r2SCAN+rVV10 gives a rearranged OH-bearing amorphous Al2O3 surface at an adsorbed HCl coverage of 3.6 nm⁻² (1.11 nm² slab cell) (remark: a rebuilt layer, which a real surface needn't reach; one patch of a glass that a learned potential made) an initial mean Bader charge of surface Al later bonded to 1 added Cl of 2.58 e, a mean net atomic charge (Bader) after modification, surface Al with 1 added Cl neighbours of 2.57 e, an average backbond length to O before the modification for surface Al bound to 1 of the added Cl (intact backbonds only) of 1.838 Å and a dbb(Al–O), mean over intact back bonds, after modification, surface Al bonded to 1 added Cl of 1.831 Å.